Simulation summary

With LAK ΔSCF on r2SCAN geometries, we obtain for a Ga atom (neighbours O at 1.88, 1.89, 2.08 and 2.22 Å; H at 1.54 Å; nearest metal Zn at 2.90 Å; 1.54 Å from the defect) at interstitial H (charge -1; as H on metal; nearest metals Ga at 1.5 Å, Zn at 2.3 Å, Ga at 2.5 Å, Ga at 2.9 Å and Zn at 3.0 Å) in amorphous InGaZnO4 (remark: not checked against measurements; a learned potential made the glass; the structure isn't a minimum in HSE06; usually not the lowest form at this charge; without the cell's charged background, about 0.2 eV higher per unit of positive charge) a gallium 2p core-level binding energy minus its mean value in the film without defects of -0.20 eV. Calculations on Sb on Zn's site in zinc-blende ZnSe (F-43m) with r2SCAN with HSE06 band edges (remark: a further charge may be stable) yield a highest stable defect charge state of 2 e. With rev-vdW-DF2, we obtain for SiH₂Cl₂* dissociation to SiH₂Cl* + Cl* at the (111) surface of iridium (remark: this method missed its lab check; it probably has a faster way to split; only an estimate, as no saddle converged; a reactant or product has no intact minimum) an apparent activation energy relative to the gas-phase reactant of -0.33 eV. Calculations on HfCl4 adsorbed on a full inhibitor layer of acetic acid (bound by AcOH + NH2* → C2H3O2* + NH3; 4.3 per nm²) on amorphous Si₃N₄ film surface with NH₂ and NH site densities of 4.3 and 4.3 nm⁻², respectively (surface cell area 1.16 nm²) with transition-state theory on ωB97M-V//r2SCAN+rVV10 (remark: not checked against measurements; one patch of a glass that a learned potential made; the slab has a lower form; with estimated vibrations) yield an Ea(molecular desorption, 250 °C) in the Arrhenius rate law of 1.98 eV, a base-10 logarithm of the rate constant for desorption of the intact molecule in s⁻¹ at 150 °C of -5.6, a base-10 logarithm of the rate constant for desorption of the intact molecule in s⁻¹ at 250 °C of -1.1 and a base-10 logarithm of the rate constant for desorption of the intact molecule in s⁻¹ at 350 °C of 2.0. Calculations on a wurtzite GaN(0001) capacitor with short-circuited Pd(111) electrodes (tFE = 8 cation layers, Pd (FCC) strained to match the FE, single domain, abrupt metal/FE interfaces) with RPBE on r2SCAN+rVV10 geometries (remark: not checked against measurements) yield an out-of-plane electric field E_film (negative if opposed to the polarization P) of -1.2 MV/cm. With RPBE//rev-vdW-DF2, we obtain for the reaction HI* + O* → OH* + I* on Ru(0001) a transition-state energy relative to the separately adsorbed reactants of 0.07 eV. Calculations on the dissociation of SiCl₃I* into SiCl₂I* and Cl* on Si-terminated hexagonal MoSi₂(101̄1) with harmonic transition-state theory on optB88-vdW//rev-vdW-DF2 (remark: the same calculation in rev-vdW-DF2 missed its lab check on barriers; the surface itself rearranges) yield a log10 of the forward rate constant in s⁻¹ at 200 °C of 3.9, a log10 of the forward rate constant in s⁻¹ at 300 °C of 5.4, a log10 of the forward rate constant in s⁻¹ at 400 °C of 6.5, a log10 of the backward rate constant in site⁻¹ s⁻¹ at 300 °C and unit coverages of -3.3 and a log10 γ at 300 °C, γ = reaction probability per gas-surface collision of -5.9. Calculations on Li5 N3 Ni3 (P6̄2m) (after r2SCAN structural relaxation) with PBEsol + Boltzmann transport with a constant relaxation time (remark: the same calculation in r2SCAN missed its lab check on Hall coefficients for a constant mean free path; a component's sign depends on the scattering that is assumed; so anisotropic that a polycrystal's value can lie far from the mean; numerically unsure, as it hardly conducts in one direction) yield a low-field Hall coefficient R0 for H ∥ a at T = 295 K of -0.584 ×10⁻¹⁰ m³/C, an ordinary Hall coefficient R0 in the low-field limit (T = 295 K, H ∥ c, negative for electrons) of -20.3 ×10⁻¹⁰ m³/C and an ordinary ⟨RH⟩ (295 K, B → 0, orientation average) of -7.14 ×10⁻¹⁰ m³/C. Calculations on a vacancy–H defect pair (V_O–Hᵢ) in beta-Ga₂O₃ (C2/m) (charge state +1, at the O site coordinated by 3 Ga at 1.84–1.94 Å) with r2SCAN (remark: such values missed their lab check, which had only other elements; the H fills the vacancy) yield an initial-state ΔBE(Ga 2p) vs. defect-free crystal (single atom at r = 1.7 Å from defect center) of 0.66 eV and a Ga 2p core-electron binding energy shift ΔCEBE referenced to defect-free bulk (initial-state model, mean of 2 atoms at a distance of 2.2 Å from the defect centre) of 0.89 eV. With RPBE on rescaled r2SCAN geometries, we obtain for a free-standing 0.64 nm thick (100) film of Mo2N (I41/amd) (3 atomic layers) (remark: not checked against measurements) an E − E_bulk per atom at 0 K of 0.402 eV atom⁻¹ and an excess energy per unit nominal surface area at 0 K of 1.69 J/m². With r2SCAN+rVV10, we obtain for adsorbed H₂O on 4H-SiC(0001):H with every surface Si site bearing one H (molecular adsorption, coverage 1.02 nm⁻²) (remark: not checked against measurements) a binding energy to the surface (negative if bound) of -0.10 eV. With r2SCAN+rVV10, we obtain for pseudomorphic Nb on clean ZrN(100) a pseudomorphic strain of the layer relative to its own body-centred cubic (100) plane (positive when stretched) of -1.7 %. With r2SCAN+rVV10, we obtain for tetragonal (P42/nmc) ZrO2 with La on 18.8% of the cation sites and compensating vacancies on 4.69% of the O sites (stress-free, one quasi-random Zr26La6O61 cell) (remark: not checked against measurements; the tetragonal cell is distorted, and is tetragonal only on average; nearer to cubic than to tetragonal) a mean optical dielectric constant of 4.92. Calculations on substitutional F on the Se site in freestanding InSe monolayer with r2SCAN+rVV10 (remark: not checked against measurements) yield an E_f(q = 0), F₂ gas and solid Se references of -1.18 eV. Calculations on a Zn atom (bonded to 4 O; to 5 O without the defect; 3.72 Å from the defect) at an O vacancy holding one H (charge +1; as H on metal; the missing O was bonded to 1 In, 1 Ga and 1 Zn; nearest metals Zn at 1.7 Å, In at 2.1 Å, Ga at 2.5 Å, Ga at 3.0 Å and Zn at 3.6 Å) in non-crystalline In–Ga–Zn oxide with [In]:[Ga]:[Zn] = 2:1:1 with HSE06 on r2SCAN geometries (remark: such values missed their lab check; a learned potential made the glass; includes a lasting rearrangement of the glass) yield a ⁶⁷Zn C_Q of -22.8 MHz. With r2SCAN (VASP), we obtain for Bi on Ge's site at the intrinsic stacking fault on (111) in Ge (Fd-3m) (charge +1) a QTAIM charge of Bi in the site adjacent to the fault plane of 0.0 e, a distance from Bi on the site closest to the fault plane to its nearest Ge neighbor of 2.701 Å, an off-center displacement of Bi at the site closest to the fault plane of 0.01 Å, a Bader charge of Bi far from the fault of 0.0 e, a shortest Bi–Ge bond length far from the fault of 2.695 Å and a Bi off-site displacement (far from the fault plane) of 0.00 Å. Calculations on one HF molecule in amorphous Si4O5N2 (at one cell's lowest site, centred 2.6 Å from the nearest atom of the undisturbed glass, closest contact H to N 1.62 Å) with rev-vdW-DF2 on r2SCAN+rVV10 geometries (remark: not checked against measurements; a learned potential made the glass; for the intact gas, which may also react with the glass) yield an insertion energy (from the gas phase, negative when bound) of -0.46 eV. Calculations on the elementary step cyclo[CCHCH(O)CHCHCH]* → cyclo[CCCH(O)CHCHCH]* + H* on the Mo(321) surface with r2SCAN+rVV10//rev-vdW-DF2 (remark: not checked against measurements) yield an energy change of the surface reaction, each species adsorbed on its own of -0.99 eV. Calculations on an inhibitor layer of butanoic acid (bound by nPrCOOH + OH* → C4H7O2* + H2O) on amorphous Al₂O₃ with 7.2 OH/nm² (surface cell area 1.11 nm²) with r2SCAN+rVV10 (remark: this method missed its lab check on layers' densities and losses; one patch of a glass that a learned potential made; the slab has a lower form) yield a saturation coverage, until sites run out or further molecules gain over 1.0 eV less than the first of 4.5 molecules per nm². With RPBE on rescaled rev-vdW-DF2 geometries, we obtain for a layer of atomic O on the Si-terminated IrSi(011) surface (axes b < a < c, 5.1 O atoms/nm²) (remark: the same calculation in rev-vdW-DF2 missed its lab check on pure metals; the layer reconstructs the surface, and other reconstructions may be lower; metastable, as a structure with a displaced host atom lies lower) a mean adsorption energy per O atom (O taken from gaseous H2O minus H2, negative if exothermic) of 0.16 eV. Calculations on the gas-phase reaction V(OtBu)4 → V(OtBu)3 + OtBu with PBE0-D3(BJ) yield a reactant V-O distance to the leaving group of 1.772 Å, a total Wiberg-Mayer bond index to the leaving ligand of 0.94, a relaxed force constant (1/compliance constant) of the scissile bond of 371 N/m, a Bader charge of the leaving ligand in the reactant of -0.54 e and an unrelaxed electronic dissociation energy of 400 kJ mol⁻¹. With r2SCAN, we obtain for diffusion of the Al vacancy along the Σ5 (310)[001] symmetric tilt grain boundary in CsCl-type NiAl (remark: not checked against measurements) a point-defect segregation energy from bulk NiAl (negative if exothermic) of -0.81 eV. With r2SCAN, we obtain for an O atom (bonded to 2 In and 1 Ga; 3.71 Å from the defect) at an O vacancy (charge 0; the missing O was bonded to 2 In and 1 Ga; nearest metals In at 2.2 Å, In at 2.3 Å, Ga at 2.9 Å, In at 3.0 Å and Zn at 3.4 Å) in amorphous In-Ga-Zn oxide (In:Ga:Zn = 2:3:1) (remark: not checked against measurements; a learned potential made the glass; it may ionize in a larger cell; with the core hole its sign may differ) a ΔEB(O 1s, initial state) with respect to the pristine-film O average of -0.03 eV and an initial-state contribution to the O 1s binding energy shift, referenced to the same atom with no defect present of 0.12 eV. Calculations on the reaction Ti(N(CH3)2)2(NH3)* → Ti(HN(CH3)2)(N(CH3)2)(NH2)* on N/Ti-terminated TiN(100) with harmonic transition-state theory on r2SCAN+rVV10//rev-vdW-DF2 (remark: the same calculation in rev-vdW-DF2 missed its lab check on barriers) yield a log10 of the forward rate constant in s⁻¹ at 200 °C of 4.0, a log10 of the forward rate constant in s⁻¹ at 300 °C of 5.7, a log10 of the forward rate constant in s⁻¹ at 400 °C of 6.8 and a 300 °C reverse rate constant, log10(k/s⁻¹) of 5.7. With HSE06, we obtain for V_O defect in the interface region of a-HfO₂ on a-Al₂O₃ (0.5 Å from interface 2 in a-HfO₂, coordinated by 1 Al and 3 Hf) (remark: one site in one model; not converged with the cell's size; a lower structure may be missing; this method missed its lab check; includes rebonding) a ΔQ = (Σ mi ΔR_i²)^½ between charge states +2 and 0 of 27.0 amu^½ Å. With r2SCAN+rVV10, we obtain for adsorption of SiH₄ on fluorinated anatase TiO₂(101) bearing 5.2 terminal and 5.2 bridging F per nm² (molecular adsorption, coverage 0.86 nm⁻²) a surface deformation energy of 0.00 eV, an adsorbate deformation energy of 0.00 eV, an interaction energy of the strained adsorbate and surface in the distortion/interaction analysis of -0.19 eV, a nonlocal dispersion component of E_ads of -0.13 eV, a zero-point energy change upon adsorption (ΔZPE) of 0.03 eV and a highest adsorbate harmonic frequency of 2246 1/cm. With scalar-relativistic r2SCAN, we obtain for the isolated neutral Kr–Rb diatomic system (lowest electronic state found, head-on collision, vs. center-of-mass energy) (remark: not checked against measurements) a closest-approach distance at 1000 eV of 0.627 Å and a closest-approach distance at 3000 eV of 0.4428 Å. Calculations on wurtzite-structure Al₀.₇₅Sc₀.₂₅N containing 2.08 at.% calcium and 2.08 at.% silicon relative to total cations (fully relaxed, single Al₃₄Sc₁₂SiCaN₄₈ SQS) with HSE06 yield a longitudinal wave velocity along the c axis at constant electric displacement of 9.36 km s⁻¹. Calculations on the gas-phase oxidative addition of NH₃ to Pt(CH₃)₂(CO) to form PtH(CH₃)₂(NH₂)(CO) with transition-state theory with Eckart tunneling on ωB97M-V//ωB97X-D3(BJ) (remark: this method missed its lab check on rates; may be far slower at low pressure) yield a log10 of the fraction of collisions leading to reaction at 100 °C (high-pressure limit) of -18.6, a log10 of the fraction of collisions leading to reaction at 200 °C (high-pressure limit) of -15.6, a log10 of the fraction of collisions leading to reaction at 300 °C (high-pressure limit) of -13.6 and a log10 of the fraction of collisions leading to reaction at 400 °C (high-pressure limit) of -12.2. With rev-vdW-DF2//r2SCAN+rVV10, we obtain for RuO4 adsorbed on a full inhibitor layer of diethyl sulfide (bound by Et2S → C4H9S* + ½ H2; 2.7 per nm²) on bare Cu(111) (1.48 nm² cell) (remark: not checked against measurements; the inhibitors move aside, over an unknown barrier) a ΔE_ads for the molecularly adsorbed state (negative = stable) of -2.65 eV. Calculations on gaseous Ir(OH) (name: hydroxoiridium) with ωB97M-V//ωB97X-D3(BJ) (remark: not checked against measurements; a ground state's spin is unsure; not a one-electron transition, so may not be a spectrum's first strong band) yield a vertical detachment energy of the anion of 1.29 eV. With r2SCAN, we obtain for amorphous In-Ga-Zn oxide (In:Ga:Zn = 2:1:2) (defect-free) (remark: such values missed their lab check, which had only other elements; a learned potential made the glass) a mean ¹¹⁵In NQCC magnitude (C_Q, average of 4 quenched configurations) of 199 MHz, an average absolute indium-115 quadrupole coupling constant C_Q (smallest of 4 quenched samples) of 191 MHz, an average absolute indium-115 quadrupole coupling constant C_Q (largest of 4 quenched samples) of 208 MHz and a scatter (1σ) of the mean size of the quadrupole coupling C_Q of ¹¹⁵In (over 4 quenched samples) of 8 MHz.